crystal; space group; functional; result
monoclinic Na₂MgNiF₆; P2₁/c; r²SCAN+U shifted to the HSE06 gap; "n(0) 1.41; ion-clamped dielectric constant 2.00; refractive index at 589 nm 1.42; optical anisotropy Δn in the long-wavelength limit 0.001; Δn at 589 nm 0.001; Abbe's number 94"
monoclinic ErAuO₃; P2₁/m; r²SCAN shifted to the HSE06 gap; "n(0) 2.33; ion-clamped dielectric constant 5.43; refractive index at 589 nm 2.43; optical anisotropy Δn in the long-wavelength limit 0.346; Δn at 589 nm 0.391; direct absorption onset at α = 1 μm⁻¹ 3.03 eV"
monoclinic AmGe(PO₄)₂; C2/m; r²SCAN shifted to the HSE06 gap; "n(0) 1.80; ion-clamped dielectric constant 3.25; refractive index at 589 nm 1.96; optical anisotropy Δn in the long-wavelength limit 0.087; Δn at 589 nm 0.195; direct absorption onset at α = 1 μm⁻¹ 2.09 eV"
monoclinic SrAs₃; C2/m; r²SCAN+rVV10 shifted to the HSE06 gap; "n(0) 3.55; ion-clamped dielectric constant 12.6; refractive index at 589 nm 4.08; optical anisotropy Δn in the long-wavelength limit 0.539; Δn at 589 nm 0.365; direct absorption onset at α = 1 μm⁻¹ 1.03 eV"